Compound	System	Functional	Remark	Reaction energy (from the separated reactants to the adsorbed products) [eV]
a-HfO2 (6.7 OH/nm²)	reaction [C3H4F3S]* + HfCl4 → Cl* + [C3H4F3S]HfCl3 at a full inhibitor layer of CF3C2H4SH (bound by CF3C2H4SH + OH* → C3H4SF3* + H2O; 3.3 per nm²), less one molecule per cell,, 1.19 nm² of surface per supercell	optB88-vdW//r2SCAN+rVV10	not checked against measurements; in the adsorbed product the ligand only bridges to the surface; one patch of a glass that a learned potential made	-0.65